According to HSE06-D3(BJ)//r2SCAN+rVV10, the reaction [C8H17S]* + Mo(CO)6 → [C8H17S]Mo(CO)5* + CO at a full inhibitor layer of 1-octanethiol (bound by OctSH + OH* → C8H17S* + H2O; 4.5 per nm²) on a-Al2O3 slab with 7.2 surface OH per nm² (1.11 nm² cell) (remark: not checked against measurements; one patch of a glass that a learned potential made; the separated products may be too high; the slab has a lower form) has a reaction energy (from the separated reactants to the separated products) of 1.68 eV.

According to optB88-vdW//rev-vdW-DF2, the reaction Ti(CH3C(CH2)CH3)(N(CH3)2)2Cl* → Ti(N(CH3)2)2Cl* + CH3C(CH2)CH3* on Al-terminated Al3Ti(110) (remark: this method puts whole depositions too far uphill) has a reaction energy (each species adsorbed separately) of -0.41 eV.

According to optB88-vdW//rev-vdW-DF2, the dissociation of adsorbed BHF2 into adsorbed BHF and F on Ir(211) (remark: not checked against measurements) has a reaction energy (each species adsorbed separately) of 0.17 eV.

According to rev-vdW-DF2, the fragmentation of surface-bound Ta(N(CH3)2) into adsorbed atomic tantalum and adsorbed N(CH3)2 on the silicon-terminated TaSi2(10-12) facet (remark: this method puts whole depositions too far uphill) has a reaction energy (each species adsorbed separately) of 0.64 eV.

At the optB88-vdW//rev-vdW-DF2 level, cyclo[CH(SiCl2)CHCHCHCH]* → cyclo[CH(SiCl)CHCHCHCH]* + Cl* on the Si-terminated (111) surface of CoSi2 (remark: not checked against measurements) shows a reaction energy (each species adsorbed separately) of 0.08 eV.

According to rev-vdW-DF2, the reaction of surface-bound SiH4 with one chlorine adatom to yield SiH3 and HCl, both adsorbed, on the Si-terminated (210) face of TiSi (b axis shortest, a axis longest) (remark: not checked against measurements) has a reaction energy (each species adsorbed separately) of 1.17 eV.

At the rev-vdW-DF2 level, the reaction Ru(dmbd)(CO)3* → Ru(dmbd)(CO)2* + CO* on Ru(0001) (dmbd: 2,3-dimethylbutadiene) (remark: this method puts whole depositions too far uphill; a ligand is bound by another atom than usual) shows a reaction energy (each species adsorbed separately) of -0.43 eV.

At the HSE06-D3(BJ)//r2SCAN+rVV10 level, the reaction N-H* + HfCp(NMe2)3 → N-Hf(C5H5)(NMe2)2* + HNMe2 (HfCp(NMe2)3 = (cyclopentadienyl)tris(dimethylamido)hafnium) at a full inhibitor layer of acetic acid (bound by AcOH + NH2* → C2H3O2* + NH3; 4.3 per nm²) on a-Si3N4 with 4.3 NH2/nm² and 4.3 NH/nm² (1.16 nm² cell) (remark: not checked against measurements; a spectator ligand has slipped on or left its metal; its edge-sharing tetrahedra may be unusually reactive; one patch of a glass that a learned potential made; the slab has a lower form) shows a reaction energy (from the separated reactants to the adsorbed products) of 1.41 eV.

At the optB88-vdW//r2SCAN+rVV10 level, the reaction Hf(NMe2)4 → C8H23HfN4* + H* (by C-H scission; Hf(NMe2)4 = tetrakis(dimethylamido)hafnium) at a full inhibitor layer of CF3COOH (bound by CF3COOH → C2OF3* + O* + ½ H2; 3.4 per nm²), less one molecule per cell, on bare (110) face of tungsten (1.48 nm² cell) (remark: not checked against measurements; a product has no bond to the surface, and might desorb) shows a reaction energy (from the separated reactants to the adsorbed products) of -2.00 eV.

At the rev-vdW-DF2//r2SCAN+rVV10 level, the reaction O-H* + Ru(EtCp)2 → O-Ru(EtCp)* + EtCpH (Ru(EtCp)2 = bis(ethylcyclopentadienyl)ruthenium) at a full inhibitor layer of pivalic acid (bound by tBuCOOH + OH* → C5H9O2* + H2O; 2.8 per nm²), less one molecule per cell, on a-SiO2 slab with 4.1 surface OH per nm² (1.45 nm² cell) (remark: not checked against measurements; one patch of a glass that a learned potential made; the separated products may be too high; the slab has a lower form) shows a reaction energy (from the separated reactants to the separated products) of 1.92 eV.

According to optB88-vdW//rev-vdW-DF2, the reaction ZrI4* → ZrI3* + I* on Si-terminated ZrSi2(021) (axes c < a < b) (remark: this method puts whole depositions too far uphill) has a reaction energy (each species adsorbed separately) of -0.80 eV.

At the optB88-vdW//rev-vdW-DF2 level, the elementary step H2* → 2 H* on NiAl(110) with mixed Al/Ni termination (remark: not checked against measurements) shows a reaction energy (each species adsorbed separately) of -0.44 eV.